Simulation summary

a free-standing (010) film of 6 cation layers cut from monoclinic (P21/c) ZrO2 (with 1 × (O replaced by 2 Cl) on each face per 27 Å² cell) was studied in r²SCAN+rVV10 (remark: not checked against measurements), where its surface stress along the 5.13 Å cell edge (tensile positive) equals -3.43 N/m, its surface stress component perpendicular to the 5.13 Å axis (positive in tension) equals -2.37 N/m and its magnitude of the surface shear stress along the 5.13 Å cell edge equals 0.87 N/m.